Ga7N2P3As2 in Cm | PBEsol0 | theoretical minimum direct band gap: 1.930 eV
Sc2ReO5 in P4/n | PBE | theoretical minimum direct band gap: 0.696 eV
InGa2P3 in Imm2 | revPBE | theoretical minimum direct band gap: 1.419 eV
CsMgBr3 in P6_3/mmc, on the lattice of CsCdBr3 | HSE06@PBE | theoretical minimum direct band gap: 5.269 eV
Zr2HfTiO8 in Immm, +1.6% biaxial strain in the (001) plane | RPBE | theoretical minimum direct band gap: 2.618 eV
Sc2Ge2Te5 in P-3m1, -1.6% biaxial strain in the (10-10) plane | r²SCAN | theoretical minimum direct band gap: 0.576 eV
Mg2TiGeO6 in R3, +1.6% biaxial strain in the (0001) plane | r²SCAN | theoretical minimum direct band gap: 3.591 eV
Zr2TiSiO8 in Cmm2 | mBJ | theoretical minimum direct band gap: 3.127 eV
Sc3GaO6 in R3 | PBE | theoretical minimum direct band gap: 4.353 eV
cubic CsCaCl3, +1.5% biaxial strain in the (110) plane | HSEsol | theoretical minimum direct band gap: 6.593 eV
Cu2GaAlO4 in P-3m1 | GW (G0W0@PBE) | theoretical minimum direct band gap: 3.288 eV
InYAl2N4 in P-42m, +0.5% biaxial strain in the (110) plane | PBE | theoretical minimum direct band gap: 1.764 eV